| formula | system | method | remark | result |
|---|---|---|---|---|
| amorphous In-Ga-Zn-O (In:Ga:Zn = 2:1:1) | Ga atom (bonded to 4 O; 3.31 Å from the defect) at an O vacancy (charge +2; the missing O was bonded to 2 Ga and 1 Zn; nearest metals Zn at 2.0 Å, Ga at 2.2 Å, Ga at 2.3 Å, Ga at 2.5 Å and Ga at 3.3 Å) | HSE06 on r²SCAN geometries | such values missed their lab check; a learned potential made the glass | ⁷¹Ga quadrupolar coupling constant C_Q 12.0 MHz |
| Ga2O3 in the amorphous state | Ga atom (bonded to 5 O at 1.83 to 2.13 Å), defect-free quenched configuration #1 | DFT-r2SCAN | such values missed their lab check; a learned potential made the glass | ⁷¹Ga quadrupolar coupling constant C_Q -17.9 MHz; η_Q 0.74 |